Computed values

compound; space group; system; theory; remark; ionization energy [eV]
BiGaTeO₆; P312; (0001) face; r²SCAN; -; 5.55
BaLa2ZnO5; I4/mcm; (102) surface; r²SCAN; -; 4.06
α-gallium germanium telluride; -; (0001) face; r²SCAN+rVV10; -; 5.20
α-CuV2O6; P-1; (01-1) surface; r²SCAN+U+rVV10; -; 8.35
Hg₈Cd₇PdO₁₆; P1̄; (122̄) face; r²SCAN; -; 5.01
Mg3HgSe4; I-42m; (102) surface; r²SCAN+rVV10; -; 6.26
LaIn₃S₆; P2₁/m; (101̄) face; r²SCAN; -; 6.23
LaAcAl₂O₆; Fm3̄m; (110) face; r²SCAN; -; 6.21
Cs₂RbYH₆; Fm3̄m; (110) face; r²SCAN; -; 4.68
CaHf₄O₉; P1̄; (212) face; r²SCAN; -; 6.69
CsDyZnSe₃; Cmcm; (010) face; r²SCAN+rVV10; 4f levels left out; 3.10
Hf₁₁N₁₅; C2/m; (100) face; r²SCAN; -; 4.59
Mg₃Mo₂O₉; Pnma; (001) face; r²SCAN; -; 8.62
TlTaO₄; P2/c; (010) face; r²SCAN; -; 7.08
Ga₂AlP₃; Cmc2₁; (100) face; r²SCAN; -; 5.79
AlSiCN; P3m1; (112̄0) face; r²SCAN; -; 5.35